Computed values

r2SCAN+rVV10 run on Ru(2 ML)/Cu(111) (pseudomorphic) (remark: the slab's magnetism may be an artefact; the added element's arrangement is assumed) finished: work function = 5.1 eV
optB88-vdW//rev-vdW-DF2 run on WSi2 (tungsten silicide) in I4/mmm, No. 139, (2 1 1)-oriented surface, outer planes as cut: W/Si/Si/W at depths of 0.0/0.5/0.9/1.4 Å, axes: 3.2 × 3.2 × 7.9 Å (remark: not checked against measurements) finished: work function = 4.1 eV; vs observed: WSi2 (I4/mmm): work function = 4.7 eV (300 K)